| Formula | Case | Theory | Remark | Rh 3d5/2 BE (vs. E_F, one-point calibration to experiment) [eV] | Rh 3d5/2 binding energy shift relative to the substrate peak [eV] | Rh 3d5/2 CLS in the initial-state approximation, relative to the substrate peak [eV] | Relaxation contribution to the Rh 3d5/2 chemical shift with respect to the substrate peak [eV] |
|---|---|---|---|---|---|---|---|
| adsorbate-free Rh(111) | surface Rh atom (bonded to 9 Rh, and to O of the adsorbate; 0.1 Å above the adsorbate-free surface's top heavy atom) beside intact adsorbed tBuOH, adsorption density 1.01 nm⁻² | r2SCAN ΔSCF on r2SCAN+rVV10 geometries | its lab check passed, but had no case like this | 307.00 | -0.22 | -0.28 | 0.06 |